Computed values

| formula | space group | functional | calculated minimum direct band gap [eV] | calculated energy gap including spin-orbit interaction [eV] |
|---|---|---|---|---|
| C26H8F2N4S4 | P-1 | HSE06 hybrid DFT | 0.81 | 0.78 |